Calculated properties

Q: What does binary-encounter-Bethe (BEB) theory on G0W0 levels//ωB97X-D3(BJ) give for gaseous WF2(NH2) (name: amidodifluorotungsten) (remark: not checked against measurements; a ground state's spin is unsure)?
A: The peak electron-impact TICS is 10.8 Å² and the energy of the electron-impact ionisation cross-section maximum is 82 eV.

Task: estimate the binary-encounter-Bethe (BEB) theory on G0W0 levels//ωB97X-D3(BJ) result for gaseous IrCp(vtms) (name: (cyclopentadienyl)(vinyltrimethylsilane)iridium) (remark: not checked against measurements).
Answer: peak electron-impact TICS 40.5 Å² and energy of the electron-impact ionisation cross-section maximum 68 eV

Q: What does binary-encounter-Bethe (BEB) theory on G0W0 levels//ωB97X-D3(BJ) give for gaseous Al(iBu)3 (name: triisobutylaluminium (TIBA)) (remark: this method missed its lab check)?
A: The peak electron-impact TICS is 39.6 Å².